Simulation summary

formula & system & method & r(Mg-C) (center to ligand) [angstrom] & bond angle ∠(C–Mg–C) [°] \\
\hline
gaseous Mg(tBu)2 & name: bis(tert-butyl)magnesium & ωB97X-D3(BJ) & 2.113 & 180 \\